First-principles data

hybrid DFT (HSE06) gives GeSn₃PO₇ (space group Pmm2, No. 25) (two solute atoms far from each other) a total magnetization of the cell of 2 μ_B and a highest spin magnetic moment among all atomic sites of 0.409 μ_B.
DFT (r2SCAN) predicts that Cl substituting for O (site 2 of 4) in HCu2PO5 (space group Pnnm) (1 in 20) (remark: doubtful: the moment doesn't fit the electron count, so bands are partly filled on this k-mesh) has a total magnetization of the cell of 6.427 μ_B and a highest spin magnetic moment among all atomic sites of 0.685 μ_B.
DFT-PBEsol gives a neutral Ca vacancy in Na₂CaOF₂ (space group P4/mmm, No. 123) (24-atom simulation cell) (remark: doubtful) a total magnetization of the cell of 2 μ_B.
LAK gives a neutral Cd vacancy in a sheet of CdF₂ (cadmium fluoride) (36-atom simulation cell) a total magnetization of the cell of 2 μ_B and a highest spin magnetic moment among all atomic sites of 0.163 μ_B.
DFT (r2SCAN) predicts that substitutional In on the Si site in kalsilite (KAlSiO₄) (space group P6₃, No. 173) (1 out of 6) has a total magnetization of the cell of 1.001 μ_B and a highest spin magnetic moment among all atomic sites of 0.119 μ_B.
PBE+D3(BJ) predicts that substitutional Bi on the Se site (site 2 of 2) in Cd₅HgSe₂Te₄ (space group P3m1, No. 156) (1 out of 6) (remark: doubtful: the moment doesn't fit the electron count, so bands are partly filled on this k-mesh) has a total magnetization of the cell of 0.525 μ_B and a highest spin magnetic moment among all atomic sites of 0.084 μ_B.
DFT (r2SCAN) gives a neutral Nb interstitial in ScPb₂NbO₆ (space group Amm2, No. 38) (30-atom simulation cell) a total magnetization of the cell of 0.993 μ_B and a highest spin magnetic moment among all atomic sites of 0.648 μ_B.
DFT-PBEsol predicts that Ge substituting for Sb (site 1 of 2) in SrEuMg4Sb4 (space group P2/m) (25% Ge) (remark: doubtful) has a total magnetization of the cell of 6.666 μ_B and a highest spin magnetic moment among all atomic sites of 6.665 μ_B.
TPSS predicts that substitutional Ti on the Nb site in ferroelectric lithium niobate (1 out of 8) has a total magnetization of the cell of 1 μ_B and a highest spin magnetic moment among all atomic sites of 0.150 μ_B.
DFT (LDA) predicts that substitutional Mg on the Si site (site 2 of 7) in ordered Ge₀.₃Si₀.₇ (space group Cm, No. 8) (1 out of 21) has a total magnetization of the cell of 0.000 μ_B and a highest spin magnetic moment among all atomic sites of 0.000 μ_B.
DFT-PBEsol predicts that a neutral As vacancy (next to 4 Al) in ordered Ga₀.₂₅Al₀.₇₅As (space group Amm2, No. 38) (32-atom simulation cell) (remark: doubtful) has a total magnetization of the cell of 0.444 μ_B and a highest spin magnetic moment among all atomic sites of 0.040 μ_B.
DFT (LDA) gives a neutral N vacancy in ordered Sc₀.₅In₀.₅N (space group R3̄m, No. 166) (28-atom simulation cell) (remark: doubtful) a total magnetization of the cell of 0.186 μ_B and a highest spin magnetic moment among all atomic sites of 0.021 μ_B.
DFT-PBEsol gives substitutional Al on the Pb site in PbFe₂SnO₆ (space group R3, No. 146) (1 out of 4) (remark: doubtful) a total magnetization of the cell of 0.201 μ_B and a highest spin magnetic moment among all atomic sites of 3.634 μ_B.
PBE+D3(BJ) predicts that substitutional Cl on the S site in WS₂ (tungsten disulfide) (space group P6₃/mmc, No. 194) (1 out of 16) (remark: doubtful) has a total magnetization of the cell of 0.135 μ_B and a highest spin magnetic moment among all atomic sites of 0.028 μ_B.
DFT-PBE predicts that In substituting for Ge (site 1 of 2) in HfGe2SiO8 (space group Pmmm) (1 in 6) (remark: doubtful: the moment doesn't fit the electron count, so bands are partly filled on this k-mesh) has a total magnetization of the cell of 0.888 μ_B and a highest spin magnetic moment among all atomic sites of 0.189 μ_B.
DFT (LDA) gives a neutral Mg vacancy (site 2 of 2) in Mg₂SnSiN₄ (space group I4̄, No. 82) (32-atom simulation cell) a total magnetization of the cell of 2 μ_B and a highest spin magnetic moment among all atomic sites of 0.295 μ_B.
DFT-PBE gives substitutional Sn on the Ti site in Ti₃MnO₈ (space group P6₃mc, No. 186) (1 out of 6) a total magnetization of the cell of 6.001 μ_B and a highest spin magnetic moment among all atomic sites of 2.775 μ_B.
AM05 predicts that a neutral O vacancy in NiO (space group R-3m) (28-atom cell) has a total magnetization of the cell of 0.000 μ_B and a highest spin magnetic moment among all atomic sites of 1.192 μ_B.
DFT-PBEsol gives a neutral Zn vacancy in CdZnGe₂O₆ (space group R3, No. 146) (40-atom simulation cell) a total magnetization of the cell of 2.001 μ_B and a highest spin magnetic moment among all atomic sites of 0.122 μ_B.
revPBE gives substitutional Al on the Zn site in CdZnSeTe (space group R3m, No. 160) (dopant: Al, 25%) (remark: doubtful) a total magnetization of the cell of 0.004 μ_B and a highest spin magnetic moment among all atomic sites of 0.000 μ_B.
DFT-PBE gives a neutral Ta interstitial in monoclinic indium tantalate (24-atom simulation cell) (remark: doubtful: the moment doesn't fit the electron count, so bands are partly filled on this k-mesh) a total magnetization of the cell of 0.637 μ_B and a highest spin magnetic moment among all atomic sites of 0.212 μ_B.
DFT-PBEsol gives substitutional O on the F site in rutile magnesium fluoride (space group P4₂/mnm, No. 136) (25% O doping, -2.4% biaxial strain in the (001) plane) a total magnetization of the cell of 1 μ_B and a highest spin magnetic moment among all atomic sites of 0.712 μ_B.
DFT (r2SCAN) predicts that substitutional P on the S site in O3-type sodium chromium disulfide (space group R3̄m, No. 166) (dopant: P, 12.5%) has a total magnetization of the cell of 11 μ_B and a highest spin magnetic moment among all atomic sites of 3.078 μ_B.
rSCAN predicts that In substituting for Si (site 5 of 5) in PbGeSi14 (space group P-42m) (1 in 28) (remark: doubtful) has a total magnetization of the cell of 0.259 μ_B and a highest spin magnetic moment among all atomic sites of 0.019 μ_B.